Simulation summary

rutile tin dioxide (space group P42/mnm, #136), Mg interstitial (Mg_{i}), defect charge of +2 by DFT-HSE06 -> minimum principal value of the onsite force-constant tensor Φii of the magnesium atom 5.2 eV/Å², on-site force constant of Mg along the intermediate principal axis 13.1 eV/Å², on-site force constant of Mg along the stiffest direction 32.4 eV/Å²